Simulation summary

| compound | symmetry | case | method | remark | result |
|---|---|---|---|---|---|
| SiFCH₃(ads) → SiCH₃(ads) + F(ads) on Si-terminated tetragonal MoSi₂(112) | - | - | optB88-vdW//rev-vdW-DF2 | not checked against measurements; the surface itself rearranges | reaction energy (each species adsorbed separately) -0.22 eV |
| zinc-blende ZnSe | F-43m | C on Zn's site | HSE06 | the host's gap may be too narrow | transition level above valence band (+2/+1) 0.82 eV; transition level below conduction band (+2/+1) 1.60 eV; transition level above valence band (+1/0) 1.48 eV; transition level below conduction band (+1/0) 0.94 eV; transition level above valence band (0/-1) 1.90 eV; transition level below conduction band (0/-1) 0.52 eV |
| α-Al₂O₃(0001) (initially bare) after replacement of 5.1 O/nm² with 2 F per O | - | 1.37 nm² supercell | r²SCAN+rVV10 | - | shift of the vacuum level from the unmodified surface (against the potential deep in the slab) 1.72 eV |
| gaseous ZrCl3(NSi2H6) | - | name: trichloro(disilylamido)zirconium | ωB97M-V//ωB97X-D3(BJ) | - | Zr 4d share of the extra electron's orbital in the relaxed anion 71 %; Cl 3p share of the extra electron's orbital in the relaxed anion 10 %; Zr 5s share of the extra electron's orbital in the relaxed anion 7 %; share of the extra electron's orbital in the relaxed anion that lies outside the free atoms' occupied shells 7 %; root-mean-square radius of the extra electron's orbital in the relaxed anion 1.7 Å |
| amorphous indium gallium zinc oxide with an atomic ratio of In:Ga:Zn = 2:1:1 | - | O atom (neighbours Zn at 2.05 Å (which has 4 O), Ga at 2.08 Å (4 O), In at 2.16 Å (6 O), In at 2.19 Å (6 O); 3.81 Å from the defect) at interstitial H (charge -1; as H on metal; nearest metals Ga at 1.8 Å, In at 2.1 Å, Zn at 2.6 Å, Zn at 2.7 Å and In at 3.0 Å) | HSE06 ΔSCF on r²SCAN geometries | not checked against measurements; a learned potential made the glass; usually not the lowest form at this charge; without the cell's charged background, about 0.2 eV higher per unit of positive charge | core-level O 1s binding-energy shift (relative to its element's mean in the defect-free film) -0.28 eV |
| Rh(EtCp)(chd) adsorbed on Rh(111) | - | chd: 1,3-cyclohexadiene | rev-vdW-DF2 | this method missed its lab check on binding energies | harmonic free energy of adsorption at 10 Pa (200 °C) -0.18 eV; harmonic free energy of adsorption at 10 Pa (300 °C) 0.10 eV; harmonic free energy of adsorption at 10 Pa (400 °C) 0.38 eV |
| H₂S adsorbate on the clean (111) surface of nickel | - | coverage 1.20 per nm², reacted: split into S (on Ni) and 2 × H (on Ni), 2 S-H bonds opened | rev-vdW-DF2 | the same calculation in r2SCAN+rVV10 missed its lab check; other products may be lower | reactive adsorption energy from the gas (negative if exothermic) -2.99 eV |
| YNi2Si2 | I4/mmm | (111) top surface, current in that plane and perpendicular to [1-10], single crystal with fully diffuse surfaces | r²SCAN + a Boltzmann size-effect model | not checked against measurements; its bulk resistivity comes from a calculation that missed its lab check | thin-film resistivity at 295 K (5 nm thick) 20.1 μΩ cm; thin-film resistivity at 295 K (10 nm thick) 16.2 μΩ cm; thin-film resistivity at 295 K (20 nm thick) 14.3 μΩ cm |